DFT (PBEsol) gives W diffusion along the coincidence interface between Rh (111) and the Ta-terminated (0001) face of WC-type TaN (surface cell ratio 16:13, misorientation 13.9°, ε1 = 1.5% and ε2 = 1.5% in TaN) (remark: the same calculation in r2SCAN missed its lab check; an idealized interface; metastable, as the host can rebuild around the defect) a ΔE(W_Rh–V_Rh) vs. the lowest-energy W configuration there of 1.44 eV.